Calculated properties

DFT-r2SCAN predicts that the 11 O atoms (those within 4 Å of the defect) at an O vacancy (charge 0; the missing O was bonded to 1 In and 2 Zn; nearest metals In at 1.7 Å, Zn at 1.7 Å, Zn at 2.9 Å, Ga at 3.1 Å and Ga at 3.3 Å) in amorphous InGaZnO4 of low density (5.24 g/cm³) (remark: not checked against measurements; a learned potential made the glass) has an average initial-state O 1s core-level binding energy shift relative to the same atoms in the defect-free structure of 0.11 eV.